## β-Si3N4(0001) with 6.0 NH2 and 6.0 NH per nm², reaction N-H* + Cu(hfac)(vtms) → N-Cu(vtms)* + Hhfac (first ligand exchange; vtms = vinyltrimethylsilane), 1.50 nm² cell
r2SCAN+rVV10 results
remark: the saddle may be that of another motion
zero-point energy correction to the activation barrier from the adsorbed state: -0.03 eV
ΔZPE‡ relative to the separated reactants: -0.04 eV

## Sr-doped polar orthorhombic HfO2 (Pca2₁) with Sr on 6.25% of cation sites and charge-compensating vacancies on 3.12% of O sites, (001) film, 0% biaxial strain, Hf30Sr2O62 SQS cell, homogeneous polarization switching via the tetragonal phase
LDA results
remark: not checked against measurements; the tetragonal structure is distorted
ferroelectric switching barrier: 65.6 meV per formula unit
ΔE between final and initial polarization states, E_final − E_initial, with dopants kept on their original sites: 61.1 meV per formula unit
half the switched polarization along c: 43.5 μC cm⁻²